Computed values

4H-SiC, Al_Si–Oᵢ, 4H polytype, charge 0, spin 1/2, on the quasi-cubic site of Si, about Cs symmetry, nucleus: C with 4 Si at 1.86 to 1.90 Å, 2.84 Å from the atom with the most spin, mean of 2 alike; HSE06; carbon-13 contact hyperfine coupling: 18.5 MHz; dipolar ¹³C hyperfine coupling constant T (A∥ = a_iso + 2T): 3.94 MHz; N↑ − N↓ in the atom's Voronoi cell: 0.036 electrons; s-orbital spin population in the atom's PAW sphere: 0.003 electrons; PAW-sphere p spin population of the atom: 0.019 electrons